Calculated properties

Compound, Symmetry, Case, Theory, Oxygen-17 hyperfine interaction tensor eigenvalue closest to zero [MHz], ¹⁷O HFC principal value Aii (second largest in magnitude) [MHz], ¹⁷O principal hyperfine coupling constant (largest in magnitude) [MHz], Core-polarization contribution to the ¹⁷O isotropic hyperfine coupling constant [MHz]
alpha-aluminium oxide, #167, "O–O complex (O_{i}–O_{i}), charge +2, spin 1, about C1 symmetry, nucleus: O with 1 O at 1.38 Å and 2 Al at 1.84 to 1.85 Å, part of the defect, 2.07 Å from the atom with the most spin", hybrid DFT (HSE06), -17.1, -18.1, -74.7, 16.5
m-hafnium dioxide, -, "Fe interstitial defect, charge +2, spin 2, about Ci symmetry, nucleus: O with 4 Hf at 2.17 to 2.28 Å, 2.57 Å from the atom with the most spin, mean of 2 alike", hybrid DFT (HSE06), -2.51, -2.60, -6.86, 0.77
low quartz (silicon dioxide), -, "C interstitial defect, charge -1, spin 1/2, about C1 symmetry, nucleus: O with 2 Si at 1.61 to 1.63 Å, 2.87 Å from the atom with the most spin, the lower in isotropic coupling's size of 2 such", hybrid DFT (HSE06), -2.01, -2.26, -6.73, 1.01